Formula; Symmetry; Functional; Result
Cd2La3Sb3O14; R-3m; r2SCAN shifted to the HSE06 gap; "long-wavelength refractive index 1.97; ion-clamped dielectric constant 3.88; 589 nm refractive index 2.01; long-wavelength birefringence 0.003; birefringence Δn at 589 nm 0.003; Abbe number (νd) 37"
rubidium protactinium oxide (RbPaO3); Pm-3m; r2SCAN shifted to the HSE06 gap + spin-orbit coupling; "long-wavelength refractive index 1.93; ion-clamped dielectric constant 3.74; 589 nm refractive index 1.97; Abbe number (νd) 37; optical absorption edge at 1 μm⁻¹ (direct transitions only) 5.23 eV; computed absorption onset relative to the band gap 0.93 eV"
TlTeF5; Pnma; r2SCAN+rVV10 shifted to the HSE06 gap; "long-wavelength refractive index 1.73; ion-clamped dielectric constant 2.99; 589 nm refractive index 1.76; long-wavelength birefringence 0.055; birefringence Δn at 589 nm 0.058; Abbe number (νd) 37"
CuTmCaSe2S; Cmcm; r2SCAN shifted to the HSE06 gap; "long-wavelength refractive index 2.59; ion-clamped dielectric constant 6.73; 589 nm refractive index 2.79; long-wavelength birefringence 0.041; birefringence Δn at 589 nm 0.047; optical absorption edge at 1 μm⁻¹ (direct transitions only) 2.69 eV"